Calculated properties

[HSE03] ScAu4 [I4/m, No. 87], (001) surface, d_slab = 6.0 Å: work function = 4.24 eV